Simulation summary

[r²SCAN] low-density non-crystalline InGaZnO4 (mass density 4.75 g/cm³), O atom (bonded to 2 Ga and 1 Zn; 2.84 Å from the defect) at interstitial H (charge -1; as H on metal; nearest metals Ga at 1.6 Å, Ga at 3.3 Å, Zn at 3.5 Å, Zn at 3.5 Å and Ga at 3.6 Å) (remark: not checked against measurements; a learned potential made the glass; usually not the lowest form at this charge; includes a lasting rearrangement of the glass; without the cell's charged background, about 0.2 eV higher per unit of positive charge; with the core hole its sign may differ): initial-state O 1s core-level binding energy shift relative to the O average in the defect-free film = -0.30 eV, initial-state contribution to the O 1s binding energy shift, referenced to the same atom with no defect present = 0.02 eV